Q: What does r²SCAN give for Sr2HfSnO6 (Fm-3m)?
A: The theoretical energy band gap is 4.86 eV.

Task: estimate the PBEsol result for Te3MoO12 (Pmm2).
Answer: theoretical energy band gap 0.00 eV

Task: estimate the HSE06@PBE result for Ga2AlSbAs2 (Cm) (-1% biaxial strain in the (001) plane).
Answer: theoretical energy band gap 1.30 eV

Q: What does PBE0@PBE give for Cs₂ClBr (P4mm, No. 99) (-1.5% biaxial strain in the (001) plane)?
A: The theoretical energy band gap is 6.37 eV.

Task: estimate the r²SCAN result for a sheet of Al₆Se₅S.
Answer: theoretical energy band gap 2.29 eV

Q: What does LDA give for GeBr₄ (P2₁/c, No. 14) (at 1 GPa)?
A: The theoretical energy band gap is 2.68 eV.

Task: estimate the WC result for GaIn₃N₄ (Cm, No. 8) (-1.2% biaxial strain in the (001) plane).
Answer: theoretical energy band gap 0.00 eV

Q: What does PBE give for Ga₄P₂AsSb (Cm, No. 8) (+2.25% shear strain between [100] and [010])?
A: The theoretical energy band gap is 0.00 eV.